First-principles data

## MnS [R-3m]
GGA-PBEsol results
maximum site-projected spin moment: 3.935 μ_B
lab value: MnS (α, Fm-3m): ordered moment = 5 μB (for Mn, 4.2 K)

## ZrSiC2 [P63mc], (10-10) surface, 11.5 Å film
GGA-PBE results
ionization energy: 2.70 eV

## Zr3Cu4Si2 [P31m]
GGA-PBE results
DOS within ~0.4 eV of EF: 0.388 states/eV per atom

## KNaTaNbO6 [Pmmm]
optB86b-vdW results
remark: doubtful: it includes the strain energy of another functional's geometry
Na2TaNbO6–K2TaNbO6 mixing energy (P4/m endmembers as reference): 9.976 meV atom⁻¹

## HfO2 [P42/nmc], (100) surface, 5.3 Å film
r²SCAN results
CBM depth below vacuum: 1.84 eV
lab value: HfO2 (phase not stated): electron affinity = 2.7 eV

## Zr2N [P42/mnm], Nb substituting for Zr, 6.25% Nb
GGA-PBEsol results
a-axis length: 5.351 Å
c-axis lattice parameter: 3.264 Å
doped-site bond distance d_avg, averaged over the 3 nearest neighbours: 2.193 Å
lattice volume change on a per-atom basis: -1.113 %

## trigonal lithium niobate
r²SCAN results
a-axis length: 5.137 Å
c-axis lattice parameter: 13.89 Å
calculated density: 4.641 g/cm³
nearest-neighbor distance averaged over all atoms: 1.913 Å
mean Nb–neighbor distance (6 nearest neighbors): 2.007 Å
lab value: a = 5.147, c = 13.856 Å (trigonal, distorted ilmenite type, single crystal), density = 4.64 g/cm³ (298 K)

## orthorhombic nickel monosilicide [Pnma, No. 62], (110)-oriented surface, film 5.6 angstroms in thickness
MACE-MPA-0 (machine-learned potential) results
surface energy per unit area: 1.81 J/m^2

## SnGeO4 [P-42_1m, No. 113], (100)-oriented surface, film 9.2 angstroms in thickness
RPBE results
ionization energy: 7.84 eV

## PdCd2Al [Pm, No. 6]
GGA-PBEsol results
mean Cd–neighbor distance (10 nearest neighbors): 2.948 Å

## hexagonal diamond silicon, neutral monovacancy, supercell size: 36 atoms, reference: pure elements
PET-OMat-S (machine-learned potential) results
defect formation energy: 3.64 eV
lab value: Si (Fd-3m): vacancy formation energy = 3.85 eV (neutral vacancy)

## ZrSnS4 [Imma, No. 74]
PET-OMAD-S (machine-learned potential) results
enthalpy of formation: -0.95 eV atom⁻¹

## stishovite (SiO2) [P42/mnm], (100) surface, 12.7 Å film
GGA-PBE results
surface energy per unit area: 0.98 J/m^2
lab value: SiO2 (phase not stated): mean surface energy = 0.3 J/m²

## bismuth antimonide [P2_1/m, No. 11], (010)-oriented surface, film 8.9 angstroms in thickness
GGA-PBE results
surface energy per unit area: 0.30 J/m^2

## MgAg2 [C2/m, No. 12], (110)-oriented surface, film 5.9 angstroms in thickness
EAM (force field) results
surface energy per unit area: 0.81 J/m^2

## Ga6Te3Se2S, free-standing 2D crystal
GGA-PBEsol results
remark: doubtful
ionization energy: 5.57 eV